crystal; space group; system; method; remark; result
BiMg8; I4/mmm; (001) surface plane, 8.9 Å film; hybrid DFT (HSE06); doubtful; near-Fermi-level density of states (DOS, window half-width ≈ 0.2 eV) 0.432 states/eV per atom
Co4MoNb; P-3m1; (10-10) surface plane, 12.1 Å film; DFT (PBEsol); -; "near-Fermi-level density of states (DOS, window half-width ≈ 0.2 eV) 1.393 states/eV per atom; spin polarization near EF -5.05 %; largest single-site spin moment (m_max) 1.061 μB"